First-principles data

We ran rev-vdW-DF2 on Mo(CH3)Cp2Cl adsorbed on Mo(110) (remark: some starts fell apart, so it may be short-lived) and found that its nearest-neighbor distance from adsorbate Mo to surface Mo is 2.48 Å, its d(C_ads–Mo_surf), shortest is 2.16 Å, its d(H_ads–Mo_surf), shortest is 2.15 Å, its d(Cl_ads–Mo_surf), shortest is 2.62 Å, its longest intra-adsorbate Mo-C bond length is 2.48 Å and its longest carbon-carbon bond length in the adsorbate is 1.51 Å.
We ran rev-vdW-DF2 on Mo((CH3)3CNH2)((CH3)3CN)(NH) adsorbed on Mo/N-terminated β-Mo2N(001) and found that its nearest-neighbor distance from adsorbate Mo to surface Mo is 2.48 Å, its d(N_ads–Mo_surf), shortest is 2.03 Å, its longest carbon-carbon bond length in the adsorbate is 1.54 Å, its longest intra-adsorbate Mo-N bond length is 2.25 Å and its longest intra-adsorbate C-N bond length is 1.51 Å.